HSE06 predicts that Fe3MoAl2 in P3m1, trigonal has an E_mix (ref. Fe2Al and Mo2Al, both P-3m1) of 135.0 meV atom⁻¹, a Poisson's ratio (Hill) of 0.342, a longitudinal sound speed in the polycrystalline material of 5.676 km s⁻¹, a S-wave velocity of the polycrystalline material of 2.785 km s⁻¹ and an elastic Debye temperature θD of 389.4 K.
LDA predicts that FeMo3Al2 in P3m1 (remark: not the ground state; doubtful: it includes the strain energy of another functional's geometry) has an E_mix (ref. Fe2Al and Mo2Al, both P-3m1) of 95.89 meV atom⁻¹.